Simulation summary

## triclinic Co₂FeV₃(PO₄)₆ (P1)
r²SCAN+U results
electrons per atom (filled shells, P 3p): 1.0
band centre from the valence band top (filled shells, P 3p): -6.94 eV
electrons per atom (filled shells, O 2p): 5.0
band centre from the valence band top (filled shells, O 2p): -4.74 eV

## N4I (Pna21)
r²SCAN+rVV10 results
electrons per atom (filled shells, N 2p): 3.0
band centre from the Fermi level (filled shells, N 2p): -5.94 eV
electrons per atom (filled shells, I 5p): 4.9
band centre from the Fermi level (filled shells, I 5p): -2.04 eV

## rhombohedral BaCd₂(PO₄)₂ (R3̄)
r²SCAN results
electrons per atom (filled shells, O 2p): 5.1
band centre from the valence band top (filled shells, O 2p): -2.63 eV

## tetragonal CsRbSnCl₄ (I4mm)
r²SCAN+rVV10 results
electrons per atom (filled shells, Sn 5p): 1.4
electrons per atom (filled shells, Cl 3p): 5.6
band centre from the valence band top (filled shells, Cl 3p): -3.68 eV

## monoclinic Sc₆Ge₂PSe₃ (C2/m)
r²SCAN results
electrons per atom (filled shells, P 3p): 4.1
band centre from the Fermi level (filled shells, P 3p): -3.36 eV
electrons per atom (filled shells, Se 4p): 4.8
band centre from the Fermi level (filled shells, Se 4p): -4.51 eV

## orthorhombic SrInGa₂ (Pnma)
r²SCAN results
electrons per atom (filled shells, Ga 4p): 2.5
band centre from the Fermi level (filled shells, Ga 4p): -2.63 eV

## AuGeTe (Pca21)
r²SCAN results
electrons per atom (filled shells, Te 5s): 1.9
band centre from the Fermi level (filled shells, Te 5s): -11.65 eV
electrons per atom (filled shells, Te 5p): 4.2
band centre from the Fermi level (filled shells, Te 5p): -3.33 eV

## monoclinic Ca₂Ir₃O₈ (C2/m)
r²SCAN results
electrons per atom (filled shells, Ir 5d): 6.7
band centre from the valence band top (filled shells, Ir 5d): -3.30 eV
electrons per atom (filled shells, O 2p): 5.0
band centre from the valence band top (filled shells, O 2p): -4.59 eV

## orthorhombic Pt₂ZrAl (Pnma)
r²SCAN results
electrons per atom (filled shells, Pt 5d): 9.0
band centre from the Fermi level (filled shells, Pt 5d): -3.90 eV
electrons per atom (filled shells, Zr 4d): 2.9
band centre from the Fermi level (filled shells, Zr 4d): -2.70 eV
electrons per atom (filled shells, Al 3p): 2.4
band centre from the Fermi level (filled shells, Al 3p): -3.91 eV

## orthorhombic Nb₅Mo (Cmmm)
r²SCAN results
electrons per atom (filled shells, Nb 4d): 4.2
band centre from the Fermi level (filled shells, Nb 4d): -1.74 eV
electrons per atom (filled shells, Mo 4d): 5.3
band centre from the Fermi level (filled shells, Mo 4d): -1.88 eV

## MgSeF6 (P21/c)
r²SCAN results
electrons per atom (filled shells, Se 4p): 1.6
band centre from the valence band top (filled shells, Se 4p): -6.39 eV
electrons per atom (filled shells, F 2p): 5.5
band centre from the valence band top (filled shells, F 2p): -3.15 eV

## LaFeTh2N5 (I4/mcm)
r²SCAN results
electrons per atom (filled shells, Th 6d): 1.6
band centre from the Fermi level (filled shells, Th 6d): -3.63 eV
electrons per atom (filled shells, Th 5f): 0.7
band centre from the Fermi level (filled shells, Th 5f): -2.53 eV
electrons per atom (filled shells, N 2p): 4.0
band centre from the Fermi level (filled shells, N 2p): -3.18 eV

## La2AuGa7 (P4mm)
r²SCAN results
electrons per atom (filled shells, La 5d): 2.1
band centre from the Fermi level (filled shells, La 5d): -2.80 eV
electrons per atom (filled shells, La 4f): 0.2
band centre from the Fermi level (filled shells, La 4f): -1.62 eV
electrons per atom (filled shells, Au 5d): 9.5
band centre from the Fermi level (filled shells, Au 5d): -5.67 eV

## triclinic NH₄SmHP₃O₁₀ (P1̄)
r²SCAN+rVV10 results
electrons per atom (filled shells, N 2p): 4.2
band centre from the valence band top (filled shells, N 2p): -6.62 eV
electrons per atom (filled shells, H 1s): 0.4
band centre from the valence band top (filled shells, H 1s): -6.76 eV
electrons per atom (filled shells, Sm 5d): 1.1
band centre from the valence band top (filled shells, Sm 5d): -3.36 eV

## orthorhombic ScIrZn₂ (Pmmn)
r²SCAN results
electrons per atom (filled shells, Sc 3d): 2.2
band centre from the Fermi level (filled shells, Sc 3d): -2.47 eV
electrons per atom (filled shells, Ir 5d): 8.4
band centre from the Fermi level (filled shells, Ir 5d): -2.63 eV
electrons per atom (filled shells, Zn 3d): 9.9
band centre from the Fermi level (filled shells, Zn 3d): -7.47 eV

## monoclinic Ga₂Al₅ (C2/c)
r²SCAN results
electrons per atom (filled shells, Ga 4s): 1.2
band centre from the Fermi level (filled shells, Ga 4s): -5.69 eV
electrons per atom (filled shells, Ga 4p): 2.0
band centre from the Fermi level (filled shells, Ga 4p): -4.41 eV
electrons per atom (filled shells, Al 3p): 2.0
band centre from the Fermi level (filled shells, Al 3p): -4.56 eV

## tetragonal Ti₂CuGa₂ (P4/mbm)
r²SCAN results
electrons per atom (filled shells, Ti 3d): 2.9
band centre from the Fermi level (filled shells, Ti 3d): -1.57 eV
electrons per atom (filled shells, Cu 3d): 9.6
band centre from the Fermi level (filled shells, Cu 3d): -3.54 eV
electrons per atom (filled shells, Ga 4s): 1.2
band centre from the Fermi level (filled shells, Ga 4s): -7.07 eV

## Ag4ZnSn (P4/mmm)
r²SCAN results
electrons per atom (filled shells, Sn 5p): 2.9
band centre from the Fermi level (filled shells, Sn 5p): -3.59 eV

## orthorhombic La₂Ni₃Si₅ (Ibam)
r²SCAN results
electrons per atom (filled shells, Si 3p): 2.9
band centre from the Fermi level (filled shells, Si 3p): -3.84 eV

## monoclinic Eu₂SiO₄ (P2₁/c)
r²SCAN results
electrons per atom (filled shells, O 2p): 5.0
band centre from the valence band top (filled shells, O 2p): -6.50 eV

## trigonal CsPbYI₆ (P312)
r²SCAN+rVV10 results
electrons per atom (filled shells, Cs 5p): 6.0
band centre from the valence band top (filled shells, Cs 5p): -7.31 eV
electrons per atom (filled shells, Pb 6s): 2.0
band centre from the valence band top (filled shells, Pb 6s): -6.60 eV
electrons per atom (filled shells, Pb 6p): 1.6
electrons per atom (filled shells, Y 4d): 1.7

## monoclinic C₈H₁₂ClN₃O₃S (P2₁)
r²SCAN+rVV10 results
electrons per atom (filled shells, N 2p): 3.4
band centre from the valence band top (filled shells, N 2p): -6.04 eV
electrons per atom (filled shells, S 3p): 4.0
band centre from the valence band top (filled shells, S 3p): -2.01 eV
electrons per atom (filled shells, Cl 3p): 5.7
band centre from the valence band top (filled shells, Cl 3p): -1.26 eV

## La8CoZn2 (C2/m)
r²SCAN results
electrons per atom (filled shells, Zn 3d): 9.9
band centre from the Fermi level (filled shells, Zn 3d): -7.07 eV

## cubic Ca₁₂Cu₆In (Im3̄)
r²SCAN results
electrons per atom (filled shells, Cu 3d): 9.9
band centre from the Fermi level (filled shells, Cu 3d): -3.03 eV
electrons per atom (filled shells, In 5s): 1.7
band centre from the Fermi level (filled shells, In 5s): -4.97 eV
electrons per atom (filled shells, In 5p): 3.8
band centre from the Fermi level (filled shells, In 5p): -1.01 eV

## SrLaPdAu (Amm2)
r²SCAN results
electrons per atom (filled shells, La 5d): 2.2
band centre from the Fermi level (filled shells, La 5d): -2.07 eV
electrons per atom (filled shells, La 4f): 0.2
band centre from the Fermi level (filled shells, La 4f): -2.19 eV
electrons per atom (filled shells, Pd 4d): 9.4
band centre from the Fermi level (filled shells, Pd 4d): -2.98 eV

## tetragonal BaPdPtGa₂ (P4/nmm)
r²SCAN results
electrons per atom (filled shells, Ga 4s): 1.4
band centre from the Fermi level (filled shells, Ga 4s): -6.30 eV
electrons per atom (filled shells, Ga 4p): 2.2
band centre from the Fermi level (filled shells, Ga 4p): -2.96 eV

## SrTiN2 (P4/nmm)
r²SCAN results
electrons per atom (filled shells, Ti 3d): 2.3
band centre from the valence band top (filled shells, Ti 3d): -2.60 eV
electrons per atom (filled shells, N 2p): 4.4
band centre from the valence band top (filled shells, N 2p): -2.05 eV

## rhombohedral GaAlF₆ (R3̄)
r²SCAN results
electrons per atom (filled shells, Ga 4s): 0.4
band centre from the valence band top (filled shells, Ga 4s): -5.54 eV
electrons per atom (filled shells, Ga 4p): 0.6
band centre from the valence band top (filled shells, Ga 4p): -3.32 eV
electrons per atom (filled shells, Al 3p): 0.5
band centre from the valence band top (filled shells, Al 3p): -3.07 eV

## tetragonal MgHfZr₂C (P4/mmm)
r²SCAN results
electrons per atom (filled shells, Hf 5d): 3.1
band centre from the Fermi level (filled shells, Hf 5d): -1.93 eV
electrons per atom (filled shells, Zr 4d): 3.1
band centre from the Fermi level (filled shells, Zr 4d): -1.83 eV
electrons per atom (filled shells, C 2p): 3.4
band centre from the Fermi level (filled shells, C 2p): -3.36 eV

## Sc4Ni2PtAu (R-3m)
r²SCAN results
electrons per atom (filled shells, Au 5d): 9.5
band centre from the Fermi level (filled shells, Au 5d): -5.58 eV

## CaCeO2Te (I4mm)
r²SCAN results
electrons per atom (filled shells, Ce 5d): 1.6
band centre from the valence band top (filled shells, Ce 5d): -3.82 eV
electrons per atom (filled shells, Ce 4f): 1.0
band centre from the valence band top (filled shells, Ce 4f): -2.12 eV
electrons per atom (filled shells, O 2p): 4.8
band centre from the valence band top (filled shells, O 2p): -3.53 eV

## Rb6IF12 (R-3)
r²SCAN results
electrons per atom (filled shells, Rb 4p): 6.0
band centre from the valence band top (filled shells, Rb 4p): -7.34 eV
electrons per atom (filled shells, I 5p): 1.7
band centre from the valence band top (filled shells, I 5p): -7.05 eV
electrons per atom (filled shells, F 2p): 5.6
band centre from the valence band top (filled shells, F 2p): -2.04 eV